1. F occupying the oxygen site in amorphous 1:3:2 In-Ga-Zn oxide, charge +1, as a fluoride ion, with F bonded to Ga at 1.81 Å, Zn at 2.10 Å, Zn at 2.37 Å: DFT-r2SCAN (remark: a learned potential made the glass) highest harmonic wavenumber of the defect's atoms, with the host held 557 cm-1, Bader charge of that F -0.79 e
2. substitutional fluorine impurity (F_O) in amorphous InGaZnO$_4$ prepared by melt quenching at 270 K/ps, charge +1, as a fluoride ion, with F bonded to Ga at 1.90 Å, Zn at 2.29 Å, In at 2.30 Å, In at 2.36 Å: DFT-r2SCAN (remark: a learned potential made the glass) highest harmonic wavenumber of the defect's atoms, with the host held 412 cm-1, Bader charge of that F -0.79 e
3. F on O's site in amorphous Ga2O3, charge -1, as a fluoride ion, with two electrons trapped near it, with F bonded to Ga at 1.90 Å, Ga at 2.27 Å: DFT-r2SCAN (remark: a learned potential made the glass) highest harmonic wavenumber of the defect's atoms, with the host held 414 cm-1, Bader charge of that F -0.81 e
4. N on O's site in amorphous In-Ga oxide (In:Ga = 1:5), charge -1, as a nitride ion, with N bonded to Ga at 1.78 Å, Ga at 1.86 Å, In at 2.07 Å: DFT-r2SCAN (remark: a learned potential made the glass) highest harmonic wavenumber of the defect's atoms, with the host held 889 cm-1, Bader charge of that N -1.59 e
5. F on O's site in amorphous In-Ga-Zn oxide (In:Ga:Zn = 1:1:2), charge -1, as a fluoride ion, with two electrons trapped near it, with F bonded to Ga at 1.99 Å, Zn at 2.01 Å, In at 2.37 Å: DFT-r2SCAN (remark: a learned potential made the glass; in a larger cell the conduction band may take its electrons) highest harmonic wavenumber of the defect's atoms, with the host held 371 cm-1, Bader charge of that F -0.80 e
6. one added water molecule (whole or as two hydroxyls) in amorphous In-Ga oxide (In:Ga = 2:1), charge 0, as two hydroxyls, with O bonded to Ga at 1.86 Å, In at 2.16 Å, and O bonded to Ga at 1.87 Å, In at 2.17 Å: DFT-r2SCAN (remark: a learned potential made the glass) highest harmonic wavenumber of the defect's atoms, with the host held 3097 cm-1, mean Bader charge of that O -1.32 e
7. F occupying the oxygen site in amorphous 5:1:3 In-Ga-Zn oxide, charge +1, as a fluoride ion, with F bonded to Ga at 2.01 Å, In at 2.29 Å, In at 2.35 Å, In at 2.38 Å: DFT-r2SCAN (remark: a learned potential made the glass) highest harmonic wavenumber of the defect's atoms, with the host held 380 cm-1, Bader charge of that F -0.81 e
8. F on O's site in amorphous In2O3, charge +1, as a fluoride ion, with F bonded to In at 2.24 Å, In at 2.28 Å, In at 2.40 Å: DFT-r2SCAN (remark: a learned potential made the glass) highest harmonic wavenumber of the defect's atoms, with the host held 295 cm-1, Bader charge of that F -0.81 e
9. interstitial O in amorphous In-Ga-Zn oxide (In:Ga:Zn = 1:4:1), charge -2, as an oxide ion, with O bonded to Ga at 1.82 Å, Ga at 1.89 Å, Zn at 1.99 Å: DFT-r2SCAN (remark: a learned potential made the glass) highest harmonic wavenumber of the defect's atoms, with the host held 670 cm-1, Bader charge of that O -1.31 e
10. Cl occupying the oxygen site in amorphous 4:2:3 In-Ga-Zn oxide, charge -1, as a chloride ion, with two electrons trapped near it, with Cl bonded to In at 2.56 Å, In at 2.56 Å, In at 2.60 Å: DFT-r2SCAN (remark: a learned potential made the glass; in a larger cell the conduction band may take its electrons) highest harmonic wavenumber of the defect's atoms, with the host held 270 cm-1, Bader charge of that Cl -0.66 e
11. F occupying the oxygen site in amorphous 1:2:1 In-Ga-Zn oxide, charge -1, as a fluoride ion, with two electrons trapped near it, with F bonded to Zn at 2.04 Å, Ga at 2.10 Å: DFT-r2SCAN (remark: a learned potential made the glass; in a larger cell the conduction band may take its electrons) highest harmonic wavenumber of the defect's atoms, with the host held 302 cm-1, Bader charge of that F -0.82 e
12. O at an interstitial site in amorphous In-Zn oxide (In:Zn = 1:5 at. ratio), charge -2, as an oxide ion, with O bonded to Zn at 1.91 Å, Zn at 2.05 Å, Zn at 2.06 Å, In at 2.23 Å: DFT-r2SCAN (remark: a learned potential made the glass) highest harmonic wavenumber of the defect's atoms, with the host held 553 cm-1, Bader charge of that O -1.29 e
13. F_i defect in amorphous In-Ga-Zn oxide, cation ratio In:Ga:Zn = 2:1:1, charge -1, as a fluoride ion, with F bonded to Zn at 2.02 Å, In at 2.13 Å: DFT-r2SCAN (remark: a learned potential made the glass) highest harmonic wavenumber of the defect's atoms, with the host held 409 cm-1, Bader charge of that F -0.80 e
14. N-doped amorphous In-Zn-O (one N_O, In:Zn = 1:3), charge -1, as a nitride ion, with N bonded to Zn at 1.91 Å, Zn at 1.92 Å, Zn at 1.96 Å, In at 2.05 Å: DFT-r2SCAN (remark: a learned potential made the glass) highest harmonic wavenumber of the defect's atoms, with the host held 716 cm-1, Bader charge of that N -1.46 e
15. F-doped amorphous In-Zn-O (one F_O, In:Zn = 5:1), charge -1, as a fluoride ion, with two electrons trapped near it, with F bonded to In at 2.16 Å, In at 2.18 Å, In at 2.57 Å: DFT-r2SCAN (remark: a learned potential made the glass; in a larger cell the conduction band may take its electrons) highest harmonic wavenumber of the defect's atoms, with the host held 414 cm-1, Bader charge of that F -0.82 e
16. N occupying the oxygen site in amorphous 2:1:3 In-Ga-Zn oxide, charge -1, as a nitride ion, with N bonded to Ga at 1.89 Å, Zn at 1.94 Å, Ga at 1.97 Å, In at 2.25 Å: DFT-r2SCAN (remark: a learned potential made the glass) highest harmonic wavenumber of the defect's atoms, with the host held 620 cm-1, Bader charge of that N -1.60 e